## [Ni(NO₃)(H₂O)₅]⁺ cation in water, octahedral, triplet, ligand bound by 1 O; ligand, in any protonation state: nitrate
B3LYP-D4/C-PCM with no outer waters results
bond length from Ni to the ligand's O: 2.087 Å
bond length from Ni to water: 2.085 Å

## [Ni(NO₂)(H₂O)₄]⁺ cation in water, distorted octahedral, triplet, ligand bound by 2 O; ligand, in any protonation state: nitrite
B3LYP-D4/C-PCM with no outer waters results
bond length from Ni to the ligand's O: 2.136 Å
shortest bond length from Ni to water: 2.065 Å
longest bond length from Ni to water: 2.081 Å

## [Ni(NO₃)(OH)(H₂O)₄] in water, octahedral, triplet, ligand bound by 1 O; ligand, in any protonation state: nitrate
B3LYP-D4/C-PCM with no outer waters results
bond length from Ni to the ligand's O: 2.135 Å
bond length from Ni to hydroxide: 1.970 Å
shortest bond length from Ni to water: 2.117 Å
longest bond length from Ni to water: 2.132 Å